Relaxed structures from a DFT study of these cases:
- C on O's site with added H near the interface of amorphous HfO2 on amorphous InGaZn4O7
- C on O's site near the interface of amorphous HfO2 on amorphous InGaZn4O7

They can include metastable forms and reference structures, such as a clean host or a free molecule. Learned potentials proposed many of the starting structures, and made any amorphous part.

A periodic cell (CGa11Hf40In11O156Zn44, charge +2), relaxed in r2SCAN:
263
Lattice="11 0 0 0 11 0 0 0 26.5684" pbc="T T T"
O 4.331 8.564 0.139
O 10.94 7.094 0.569
O 2.864 6.41 0.697
In 1.458 2.488 0.796
O 6.694 8.891 0.945
O 9.665 9.458 0.891
Zn 0.109 10.743 0.974
Zn 7.3 7.048 1.089
O 6.146 5.489 1.334
Zn 5.863 1.762 1.412
O 1.164 4.427 1.411
Zn 2.791 8.337 1.419
O 1.803 9.943 1.536
O 5.164 10.946 1.491
In 7.912 10.441 1.594
O 10.838 1.514 1.948
Zn 3.307 0.066 2.039
Zn 4.408 5.953 1.982
Zn 10.149 7.939 2.166
O 7.731 1.364 2.361
O 2.552 1.875 2.505
Zn 5.425 9.089 2.53
O 5.327 3.197 2.575
O 8.899 4.015 2.572
Zn 6.912 4.239 2.643
Ga 9.28 2.249 2.722
O 8.451 7.141 2.742
Zn 1.564 5.514 2.839
O 4.125 7.698 2.893
Zn 0.94 1.636 3.647
O 3.326 5.287 3.623
O 7.025 9.829 3.582
O 0.144 6.452 3.683
In 3.724 3.116 3.808
O 4.028 10.53 3.855
In 9.101 5.547 4.013
O 10.207 9.104 3.972
Zn 8.165 8.476 4.313
Zn 5.821 0.198 4.352
O 9.997 1.764 4.448
O 7.153 4.731 4.549
Ga 3.526 6.984 4.656
O 2.145 8.343 4.652
Ga 0.367 7.917 4.817
Zn 10.184 10.842 4.865
Ga 2.777 10.031 5.038
O 5.048 2.005 5.057
O 1.877 3.026 5.053
O 1.307 0.246 5.171
Zn 6.406 3.287 5.526
O 8.277 7.006 5.592
O 5.041 7.374 5.628
Zn 1.125 4.756 5.705
O 10.183 4.698 5.767
Zn 6.481 6.104 5.812
Zn 9.559 2.85 6.078
O 2.442 6.045 6.172
O 6.124 10.82 6.313
Ga 1.556 1.71 6.362
O 9.073 10.413 6.361
O 10.977 7.64 6.574
O 7.778 2.361 6.738
Zn 5.415 8.951 6.709
O 3.605 9.857 6.684
Zn 4.77 1.219 6.801
O 5.508 4.625 6.85
Ga 7.722 0.47 6.991
In 9.487 6.221 7.187
O 0.072 2.339 7.274
O 2.941 1.374 7.524
Zn 3.871 5.443 7.456
Zn 9.967 9.178 7.547
Zn 1.647 7.127 7.8
O 7.912 5.304 8.173
Ga 2.822 10.475 8.211
O 0.994 0.017 8.336
O 6.203 8.396 8.388
O 5.247 2.152 8.472
In 6.634 3.7 8.474
O 1.637 8.945 8.608
O 3.512 7.015 8.717
C 0.474 9.725 8.68
O 7.576 0.259 8.791
O 0.057 5.887 8.751
O 8.99 7.886 8.823
O 2.754 4.458 8.86
Ga 0.193 1.587 8.962
Zn 3.303 2.624 9.167
In 6.944 6.61 9.505
Zn 5.659 0.732 9.645
Zn 4.556 8.416 9.628
O 4.043 10.415 9.633
Zn 0.89 4.385 9.764
In 7.51 9.474 9.866
O 1.384 2.475 10.016
O 5.527 5.054 10.024
Ga 10.077 6.856 10.041
O 10.024 1.079 10.221
In 3.551 5.702 10.414
O 7.381 3.218 10.496
Zn 8.155 1.444 10.594
In 10.921 9.73 10.799
O 8.541 6.258 10.944
O 6.239 8.101 10.904
O 4.037 2.175 11.01
O 6.71 0.192 11.151
O 0.304 7.562 11.171
Zn 5.613 3.472 11.415
O 10.645 4.307 11.386
O 8.926 9.204 11.432
Zn 8.68 4.382 11.522
O 3.788 7.487 11.56
In 3.519 0.123 11.66
Zn 10.687 2.314 11.743
O 2.398 4.841 11.984
Zn 2.022 8.1 12.02
O 1.726 10.077 11.965
Zn 2.558 2.84 12.215
O 8.968 1.585 12.53
Zn 8.376 7.551 12.509
Ga 5.253 8.098 12.598
O 4.831 9.876 12.711
Zn 8.905 10.665 12.691
Zn 0.435 5.531 12.816
O 1.034 1.843 13.021
Zn 6.288 0.151 13.063
O 5.098 4.188 13.162
O 6.654 7.186 13.438
O 3.796 1.019 13.531
O 8.267 4.231 13.458
O 1.537 7.137 13.619
Zn 3.366 5.086 13.731
Zn 6.56 5.192 13.812
O 9.646 6.692 13.754
Zn 1.078 10.956 13.793
O 6.531 1.896 13.942
O 10.339 9.961 13.888
O 7.532 9.967 13.984
Ga 8.303 2.448 14.067
O 2.867 3.26 14.31
Zn 10.85 8.114 14.275
O 10.931 4.334 14.524
O 4.58 8.167 14.638
Hf 4.742 2.363 14.741
Zn 4.103 10.332 14.681
O 2.231 9.766 14.898
Hf 1.067 2.727 14.986
Hf 9.285 5.297 15.241
O 9.458 1.587 15.27
Hf 2.599 7.727 15.332
O 3.092 5.786 15.521
Hf 8.878 10.309 15.484
O 7.242 5.854 15.569
Hf 6.492 7.765 15.596
O 1.05 0.898 15.694
O 8.442 8.367 16.038
O 4.775 0.761 16.053
O 8.195 3.707 16.092
O 5.009 3.849 16.104
O 0.683 7.763 16.07
O 7.608 0.441 16.57
O 10.408 9.887 16.69
O 1.825 3.345 16.798
Hf 1.43 10.281 16.922
O 5.426 6.619 17.02
O 5.875 9.152 16.962
O 9.745 5.984 17.058
O 2.97 8.768 17.108
Hf 8.785 2.093 17.234
Hf 3.338 4.686 17.22
Hf 6.601 4.695 17.35
Hf 10.268 7.916 17.519
Hf 5.864 0.1 17.66
O 10.234 3.485 18.05
O 2.017 0.698 18.162
Hf 4.48 7.958 18.188
O 10.178 0.97 18.298
O 7.252 2.89 18.289
O 2.998 6.303 18.433
Hf 0.919 2.288 18.491
O 4.901 4.331 18.533
O 0.633 9.17 18.631
O 7.667 5.822 18.714
O 8.849 8.633 18.908
O 7.461 0.29 19.032
O 4.721 9.912 18.959
O 5.122 1.524 19.222
O 2.304 3.838 19.194
Hf 9.549 5.102 19.156
O 0.164 6.627 19.157
Hf 9.293 10.606 19.588
O 5.606 7.428 19.845
Hf 4.192 3.263 20.091
Hf 1.774 5.659 20.132
Hf 7.183 2.004 20.321
Hf 7.657 7.668 20.257
O 8.623 3.621 20.377
O 0.6 2.02 20.49
Hf 1.136 8.88 20.492
Hf 4.381 0.008 20.571
O 2.421 10.382 20.657
O 10.897 4.66 20.766
O 2.656 7.531 20.798
O 8.947 1.123 20.857
O 8.928 6.368 20.937
O 10.829 10.357 21.026
O 5.891 3.437 21.118
O 3.349 1.718 21.17
O 3.51 4.936 21.251
O 8.311 9.499 21.268
O 6.162 0.528 21.464
Hf 9.981 2.742 21.562
Hf 4.685 7.345 21.701
Hf 1.583 0.832 21.858
O 4.728 9.423 21.86
O 10.938 7.901 22.032
O 6.714 7.931 22.155
O 1.36 5.822 22.365
Hf 10.149 5.875 22.482
O 7.822 2.516 22.691
O 5.711 5.86 22.692
Hf 6.606 9.982 22.683
O 1.633 3.049 22.864
Hf 9.913 9.835 22.863
O 10.81 1.097 22.97
Hf 6.496 4.035 22.998
O 1.476 9.651 22.98
Hf 2.843 4.498 23.149
O 10.251 3.903 23.223
O 3.593 7.352 23.416
Hf 1.55 7.626 23.426
O 8.238 5.443 23.461
O 4.571 3.416 23.624
O 8.279 10.842 23.553
O 2.47 0.856 23.739
O 8.855 8.206 23.765
Hf 7.083 7.05 24.102
O 5.688 0.567 24.264
Hf 0.417 2.43 24.503
O 10.955 6.683 24.504
O 6.074 8.872 24.499
Hf 7.714 1.446 24.645
O 2.442 5.631 24.823
O 10.716 9.697 24.796
Hf 4.048 1.806 24.853
Zn 9.051 4.112 24.908
O 7.118 3.52 24.996
Hf 1.807 10.373 24.963
O 9.484 2.049 25.157
O 5.577 6.093 25.294
O 2.08 8.36 25.278
O 2.32 2.903 25.485
Hf 3.87 7.099 25.484
Hf 9.83 8.075 25.643
O 10.896 4.087 25.72
O 3.611 10.98 25.821
O 8.17 6.981 25.913
O 0.813 0.853 26.017
Hf 5.524 10.129 26.062
O 7.257 0.325 26.318
Zn 5.846 4.357 26.271
Hf 1.012 5.624 26.307
O 5.014 2.584 26.409

A periodic cell (CGa11Hf40In11O156Zn44, charge +3, net moment 1 μB), relaxed in r2SCAN:
263
Lattice="11 0 0 0 11 0 0 0 26.5684" pbc="T T T"
O 4.313 8.555 0.178
O 10.931 7.108 0.576
In 1.394 2.482 0.814
O 2.816 6.414 0.796
O 9.653 9.472 0.84
O 6.696 8.864 0.934
Zn 0.112 10.736 0.975
Zn 7.328 7.025 1.077
O 6.17 5.472 1.33
Zn 5.848 1.754 1.4
O 1.085 4.421 1.418
Zn 2.784 8.343 1.465
O 5.158 10.935 1.471
O 1.791 9.94 1.581
In 7.9 10.43 1.572
Zn 3.306 0.075 2.037
O 10.804 1.483 1.958
Zn 4.466 5.963 2.02
Zn 10.137 8.008 2.127
O 7.684 1.328 2.4
O 2.524 1.863 2.511
Zn 5.42 9.075 2.514
O 5.313 3.176 2.572
O 8.885 3.966 2.578
Zn 6.905 4.207 2.643
Ga 9.248 2.2 2.745
Zn 1.698 5.601 2.693
O 8.524 7.084 2.725
O 4.126 7.69 2.93
O 7.06 9.778 3.548
O 3.378 5.272 3.641
Zn 0.92 1.614 3.655
In 3.704 3.104 3.805
O 4.072 10.502 3.824
O 0.312 6.242 3.902
In 9.123 5.485 4.015
O 10.252 9.027 3.961
Zn 5.879 0.207 4.275
Zn 8.152 8.399 4.268
O 9.977 1.694 4.456
O 7.144 4.702 4.551
Ga 3.544 6.959 4.689
Ga 0.407 7.862 4.841
O 2.182 8.343 4.766
Zn 10.218 10.774 4.873
Ga 2.824 10.048 5.026
O 5.02 1.969 5.053
O 1.823 3.018 5.05
O 1.334 0.22 5.213
Zn 1.069 4.84 5.448
Zn 6.375 3.256 5.499
O 8.269 6.97 5.573
O 5.052 7.355 5.662
O 10.139 4.623 5.81
Zn 6.472 6.064 5.819
Zn 9.552 2.784 6.079
O 2.454 5.98 6.173
O 6.249 10.783 6.213
Ga 1.524 1.735 6.363
O 9.21 10.465 6.476
O 10.941 7.611 6.594
Zn 5.526 8.956 6.638
O 3.772 10.064 6.648
Zn 4.796 1.118 6.76
O 7.761 2.35 6.765
O 5.488 4.576 6.867
Ga 7.765 0.458 6.993
In 9.459 6.176 7.169
O 10.952 2.001 7.297
Zn 3.85 5.377 7.468
O 2.849 1.394 7.607
Zn 9.993 9.145 7.6
Zn 1.599 6.909 7.771
O 1.775 8.928 8.149
O 7.891 5.299 8.183
Ga 3.027 10.579 8.225
O 5.242 2.072 8.446
In 6.674 3.623 8.42
O 6.187 8.328 8.354
C 0.759 9.638 8.393
O 7.464 0.232 8.785
O 0.021 5.917 8.776
O 3.433 6.923 8.759
O 8.996 7.968 8.801
O 2.637 4.375 8.929
O 1.162 10.806 8.865
Ga 10.989 1.35 9.002
Zn 3.403 2.649 9.119
In 6.881 6.536 9.518
Zn 4.546 8.325 9.582
Zn 5.703 0.705 9.697
Zn 0.764 4.354 9.728
O 4.121 10.352 9.676
In 7.516 9.404 9.786
O 5.478 4.973 10.023
Ga 10.071 6.976 10.031
O 9.859 0.383 10.052
O 0.866 2.444 10.123
Zn 8.23 1.441 10.523
O 7.464 3.215 10.46
In 3.501 5.624 10.461
O 0.377 7.956 10.84
O 8.556 6.306 10.918
O 6.196 8.068 10.868
O 3.973 2.175 10.964
O 6.78 0.237 11.252
In 10.748 9.902 11.303
Zn 5.678 3.477 11.402
Zn 8.727 4.44 11.511
O 10.694 4.501 11.48
O 8.783 9.13 11.458
In 3.489 0.144 11.642
O 3.752 7.43 11.563
Zn 10.812 2.513 11.841
Zn 2.026 8.156 11.945
O 1.709 10.155 11.957
O 2.453 4.824 12.129
O 9.111 1.641 12.405
Zn 2.721 2.849 12.36
Zn 8.309 7.511 12.539
Ga 5.223 8.082 12.546
Zn 8.482 10.731 12.554
O 4.732 9.823 12.668
Zn 0.556 5.525 12.947
Zn 6.054 0.24 13.107
O 1.131 1.905 13.092
O 5.178 4.165 13.163
O 4.031 1.059 13.476
O 8.339 4.282 13.463
O 6.577 7.183 13.456
O 1.463 7.256 13.556
O 10.299 10.032 13.586
Zn 3.514 5.097 13.798
O 9.596 6.766 13.814
Zn 1.017 0.049 13.887
Zn 6.613 5.185 13.868
O 6.641 1.942 13.974
Ga 8.398 2.487 13.961
O 7.388 10.027 14.001
Zn 10.795 8.216 14.271
O 2.994 3.247 14.402
O 10.982 4.397 14.589
O 4.533 8.239 14.717
Zn 4.094 10.316 14.723
Hf 4.869 2.393 14.815
O 2.186 9.836 14.925
Hf 1.164 2.826 15.054
O 9.433 1.587 15.214
Hf 9.324 5.367 15.31
Hf 2.515 7.77 15.341
Hf 8.817 10.434 15.378
O 3.09 5.845 15.513
O 7.279 5.908 15.603
Hf 6.441 7.793 15.608
O 1.051 1.004 15.735
O 0.618 7.681 16.038
O 8.42 8.459 16.027
O 4.801 0.775 16.066
O 8.261 3.781 16.136
O 5.082 3.927 16.101
O 10.461 9.912 16.373
O 7.625 0.463 16.585
O 1.87 3.441 16.85
O 5.402 6.624 17.029
O 5.864 9.17 16.974
Hf 1.413 10.38 16.966
Hf 8.806 2.135 17.225
O 9.75 6.064 17.154
O 2.871 8.802 17.154
Hf 3.393 4.765 17.253
Hf 6.633 4.713 17.389
Hf 10.12 8.069 17.391
Hf 5.882 0.117 17.702
O 10.246 3.525 18.073
O 2.054 0.786 18.17
O 10.199 0.973 18.23
Hf 4.457 7.984 18.192
O 7.255 2.874 18.281
Hf 0.931 2.354 18.529
O 3.022 6.342 18.451
O 4.917 4.311 18.553
O 0.345 9.397 18.573
O 7.649 5.836 18.761
O 8.761 8.658 18.863
O 4.712 9.921 18.944
O 7.472 0.278 19.04
O 5.112 1.517 19.232
O 2.322 3.862 19.243
Hf 9.545 5.151 19.21
O 0.294 6.857 19.335
Hf 9.338 10.604 19.562
O 5.583 7.453 19.839
Hf 4.184 3.239 20.115
Hf 1.797 5.675 20.198
Hf 7.186 1.98 20.336
Hf 7.637 7.696 20.272
O 8.632 3.638 20.36
Hf 1.024 8.753 20.363
O 0.612 2.005 20.497
O 2.368 10.293 20.541
Hf 4.329 10.967 20.566
O 10.92 4.681 20.745
O 8.978 1.123 20.82
O 2.643 7.56 20.829
O 8.951 6.406 20.938
O 10.846 10.316 21.026
O 5.89 3.417 21.119
O 3.312 1.663 21.173
O 3.57 5.003 21.25
O 8.329 9.492 21.253
O 6.137 0.503 21.442
Hf 9.992 2.741 21.556
Hf 4.669 7.328 21.698
Hf 1.558 0.704 21.818
O 4.666 9.416 21.886
O 10.931 7.943 22.051
O 6.684 7.958 22.155
O 1.363 5.857 22.381
Hf 10.158 5.89 22.511
O 7.831 2.494 22.65
O 5.74 5.856 22.689
Hf 6.536 10.005 22.718
Hf 9.855 9.821 22.827
O 10.811 1.115 22.916
O 1.7 3.186 22.927
Hf 6.524 4.026 22.988
O 1.596 9.693 22.974
O 10.267 3.911 23.196
Hf 2.925 4.603 23.18
O 3.578 7.226 23.424
Hf 1.561 7.688 23.398
O 8.248 5.437 23.453
O 8.247 10.822 23.547
O 4.601 3.423 23.631
O 8.84 8.181 23.747
O 2.356 0.937 23.756
Hf 7.068 7.037 24.094
O 5.681 0.525 24.232
Hf 0.497 2.409 24.458
O 10.969 6.681 24.497
O 6.03 8.837 24.51
Hf 7.726 1.439 24.647
O 10.738 9.653 24.723
Hf 4.029 1.823 24.844
Zn 9.084 4.07 24.886
O 2.476 5.575 24.933
O 7.146 3.511 24.976
Hf 1.807 10.382 24.962
O 9.512 2.02 25.09
O 5.561 6.085 25.301
O 2.105 8.356 25.26
Hf 3.849 7.083 25.523
O 2.35 2.853 25.563
Hf 9.828 8.067 25.617
O 10.918 4.047 25.696
O 3.614 10.966 25.776
O 8.175 6.965 25.895
O 0.794 0.828 26.02
Hf 5.512 10.114 26.056
O 7.251 0.317 26.306
Zn 5.862 4.348 26.252
Hf 0.977 5.604 26.312
O 5.061 2.561 26.37

A periodic cell (CGa11Hf40In11O156Zn44, charge -2), relaxed in r2SCAN:
263
Lattice="11 0 0 0 11 0 0 0 26.5684" pbc="T T T"
O 4.378 8.589 0.103
O 10.938 7.084 0.542
O 2.951 6.432 0.638
In 1.471 2.487 0.862
O 6.75 8.938 0.906
O 9.711 9.458 0.871
Zn 7.345 7.09 1.121
Zn 0.13 10.77 1.066
O 6.183 5.532 1.291
O 1.881 9.949 1.332
Zn 5.888 1.772 1.441
Zn 2.867 8.334 1.448
O 1.272 4.455 1.463
O 5.167 10.957 1.487
In 7.976 10.469 1.592
O 10.859 1.545 2.01
Zn 4.431 5.966 1.961
Zn 3.32 0.028 2.128
Zn 10.172 7.886 2.195
O 7.785 1.417 2.272
O 2.635 1.821 2.465
O 5.368 3.258 2.515
Zn 5.513 9.11 2.528
O 8.896 4.087 2.66
Zn 6.921 4.341 2.686
Ga 9.29 2.319 2.768
O 8.423 7.222 2.773
O 4.212 7.757 2.846
Zn 1.46 5.139 3.224
O 3.454 5.369 3.571
O 0.108 6.48 3.631
O 7.031 9.917 3.555
Zn 0.984 1.803 3.744
In 3.741 3.182 3.74
O 10.278 9.123 3.915
O 4.02 10.502 3.957
In 9.057 5.666 4.12
Zn 5.802 0.216 4.38
O 1.705 3.502 4.406
O 9.944 1.81 4.486
Zn 8.204 8.672 4.464
O 7.085 4.882 4.595
Ga 3.607 6.966 4.61
O 2.194 8.305 4.585
Zn 10.176 10.883 4.735
Ga 0.403 7.899 4.788
O 1.315 0.259 5.012
O 5.081 2.042 4.977
Ga 2.759 9.995 5.136
Zn 6.407 3.356 5.475
O 8.329 7.16 5.658
O 5.071 7.363 5.66
Zn 1.067 4.567 5.928
O 10.086 4.867 5.855
O 8.768 10.337 5.991
Zn 9.589 2.971 6.095
Zn 6.541 6.131 6.098
O 2.42 6.026 6.181
O 5.966 10.831 6.384
O 0.127 7.832 6.606
Ga 1.175 1.058 6.748
O 7.773 2.383 6.715
Zn 5.362 8.956 6.713
Zn 4.743 1.391 6.757
Ga 7.648 0.475 6.923
O 0.435 2.755 6.927
O 5.352 4.477 6.868
O 3.293 9.459 6.887
In 9.502 6.479 7.319
Zn 9.963 9.492 7.31
O 2.947 1.176 7.369
Zn 3.681 5.231 7.447
Zn 2.025 7.715 7.404
O 7.642 5.515 7.929
C 0.355 10.707 7.93
O 6.329 8.316 8.321
In 6.638 3.644 8.402
O 5.261 2.033 8.534
Ga 2.865 10.607 8.453
O 1.27 9.6 8.628
O 7.745 0.255 8.746
Zn 0.622 3.779 8.666
O 10.687 5.471 8.735
O 3.315 7.032 8.827
O 9.339 8.304 8.789
O 2.585 4.167 8.856
Zn 3.371 2.429 9.255
Zn 4.635 8.342 9.408
Ga 0.28 0.895 9.468
In 6.771 6.454 9.584
O 4.274 10.263 9.629
Zn 5.812 0.613 9.689
O 10.633 2.558 9.833
In 7.652 9.34 9.814
O 2.145 0.892 9.899
O 5.307 4.956 10.018
In 10.832 9.004 10.294
Zn 8.38 1.398 10.403
O 7.397 3.149 10.422
In 3.236 5.571 10.408
Ga 10.324 5.922 10.451
O 10.162 10.963 10.599
O 6.046 8.013 10.838
O 8.461 6.128 10.886
O 0.596 7.187 10.926
O 6.98 0.033 11.136
O 4.143 2.161 11.098
Zn 5.603 3.45 11.36
In 3.356 0.036 11.545
O 8.909 8.886 11.527
Zn 8.452 4.277 11.653
O 10.453 4.582 11.744
Zn 10.774 2.625 11.781
O 1.62 9.825 11.916
O 2.28 4.637 12.085
O 3.713 6.909 12.133
Zn 2.054 7.976 12.129
Zn 9.303 10.66 12.316
O 9.074 1.672 12.357
Zn 2.754 2.718 12.387
Zn 8.297 7.372 12.531
Ga 5.175 7.985 12.536
O 4.739 9.778 12.608
O 1.036 1.853 12.998
Zn 6.389 10.833 12.967
Zn 0.606 5.437 13.093
O 5.16 4.051 13.198
O 6.537 7.078 13.431
O 3.718 0.965 13.502
O 8.196 4.162 13.601
Zn 3.515 5.185 13.583
Zn 1.041 10.884 13.646
O 1.36 7.161 13.749
O 6.547 1.65 13.845
Ga 8.268 2.327 13.907
O 9.527 6.697 13.904
O 10.199 10.013 13.909
Zn 6.489 5.138 13.982
Zn 10.724 8.158 14.317
O 7.151 9.63 14.327
O 2.955 3.255 14.4
Zn 4.076 10.293 14.613
Hf 4.8 2.274 14.691
O 10.941 4.301 14.67
O 4.505 8.26 14.773
O 2.162 9.774 14.887
Hf 1.146 2.718 14.99
O 9.309 1.568 15.23
Hf 9.272 5.284 15.342
O 3.095 5.8 15.431
Hf 2.562 7.755 15.393
Hf 8.74 10.362 15.4
Hf 6.503 7.885 15.532
O 0.965 0.901 15.643
O 7.255 5.933 15.632
O 4.757 0.729 16.053
O 5.098 3.802 16.062
O 0.628 7.968 16.149
O 8.465 8.376 16.133
O 8.183 3.793 16.259
O 7.527 0.49 16.574
O 10.237 10.028 16.658
O 1.852 3.338 16.826
Hf 1.298 10.299 16.866
O 5.355 6.573 17.029
O 5.874 9.117 17.038
Hf 3.391 4.673 17.107
O 9.801 6.042 17.137
Hf 8.727 2.097 17.248
O 2.881 8.782 17.186
Hf 6.589 4.74 17.388
Hf 10.094 8.045 17.471
Hf 5.831 0.089 17.68
O 1.946 0.698 18.107
O 10.252 3.531 18.072
Hf 4.447 7.937 18.188
O 10.145 1.048 18.319
O 2.958 6.237 18.338
O 7.227 2.878 18.353
Hf 0.909 2.31 18.517
O 4.872 4.288 18.517
O 0.334 9.386 18.655
O 7.672 5.838 18.764
O 8.743 8.666 18.927
O 7.479 0.291 19.032
O 4.697 9.891 18.974
O 5.072 1.496 19.219
Hf 9.563 5.124 19.191
O 2.296 3.794 19.251
O 0.261 6.828 19.319
Hf 9.345 10.608 19.578
O 5.608 7.424 19.83
Hf 4.174 3.229 20.088
Hf 1.824 5.666 20.097
Hf 7.198 1.992 20.338
Hf 7.642 7.674 20.288
O 8.644 3.64 20.386
Hf 1.056 8.771 20.388
O 0.625 1.988 20.521
O 2.729 7.565 20.64
O 2.38 10.307 20.592
Hf 4.339 10.969 20.573
O 10.936 4.664 20.737
O 8.975 1.122 20.857
O 8.968 6.402 20.946
O 5.88 3.416 21.115
O 10.863 10.338 21.063
O 3.324 1.666 21.206
O 3.562 4.999 21.202
O 8.334 9.51 21.289
O 6.148 0.512 21.436
Hf 10.012 2.74 21.567
Hf 4.675 7.359 21.671
Hf 1.569 0.715 21.864
O 4.699 9.43 21.893
O 10.944 7.972 22.059
O 6.697 7.967 22.152
O 1.389 5.916 22.315
Hf 10.197 5.889 22.486
O 5.737 5.869 22.63
O 7.826 2.523 22.661
Hf 6.59 10.021 22.71
O 10.818 1.141 22.949
O 1.707 3.21 22.944
Hf 9.88 9.853 22.861
Hf 6.525 4.056 22.985
O 1.611 9.706 23.032
Hf 2.924 4.641 23.139
O 10.282 3.933 23.201
O 8.259 5.471 23.441
O 3.561 7.276 23.367
Hf 1.531 7.691 23.46
O 4.604 3.463 23.626
O 8.276 10.878 23.552
O 2.334 0.965 23.81
O 8.829 8.248 23.775
Hf 7.095 7.064 24.096
O 5.719 0.577 24.219
Hf 0.523 2.436 24.504
O 10.939 6.705 24.462
O 6.063 8.877 24.491
Hf 7.735 1.483 24.661
Hf 4.051 1.858 24.849
O 2.436 5.646 24.841
O 10.753 9.666 24.755
Zn 9.127 4.122 24.901
O 7.176 3.561 24.975
O 9.526 2.077 25.104
Hf 1.829 10.398 25.054
O 5.586 6.081 25.234
O 2.114 8.364 25.29
Hf 3.896 7.122 25.471
O 2.39 2.895 25.588
O 10.971 4.09 25.725
Hf 9.837 8.08 25.653
O 3.665 0.003 25.753
O 8.172 6.986 25.904
O 0.793 0.871 26.046
Hf 5.559 10.156 26.065
O 7.304 0.332 26.293
Zn 5.907 4.37 26.282
O 5.12 2.562 26.354
Hf 1.085 5.617 26.407
